DFT results

CsTcF6 (Fm-3m, no. 225) by rSCAN → density of states within about 0.2 eV of the Fermi level 2.088 states/eV per atom